Simulation summary

We ran r²SCAN+rVV10 on tetragonal CoCdS2 in I-42d and found that its net magnetic moment μ is 0.0 μB per atom. We ran r²SCAN on InAs3O6 in P-1 and found that its net magnetic moment μ is 0.0 μB per atom. We ran r²SCAN on rhombohedral ScLuC in R-3m (remark: the magnetic order is undecided) and found that its net magnetic moment μ is 0.0 μB per atom. We ran r²SCAN on tetragonal Al5Mn8MgS in I4/mmm and found that its net magnetic moment μ is 0.0 μB per atom.